Computed values

TaNbN2 in P-62m was studied in PET-OMAD-S (machine-learned potential), where its E_form equals -1.36 eV/atom. Ta2W3V4 in P-3m1 was studied in AM05, where its E_form equals -0.03 eV/atom. Within LDA, MgHfN2 in P3m1 is found to have an E_form of -1.72 eV/atom. Tl2PdHgCl6 in C2/m was studied in r²SCAN+SOC, where its E_form equals -0.90 eV/atom.